rev-vdW-DF2 run on saddle-point configuration for an inward H hop at the Mo(100) surface, weakest-bound H_ads of 8 per cell (10.1 atoms nm⁻²), between its minimum-energy sites on the surface and in the first 2.15 Å below, coadsorbates staying on the surface (remark: the saddle leads to a state with another adatom moved) finished: h_H above the clean-surface top atomic plane = -1.02 angstrom, shortest H–Mo distance = 1.80 angstrom, minimum separation between this H and the remaining H adatoms = 2.26 angstrom, q_Bader(H) = -0.49 e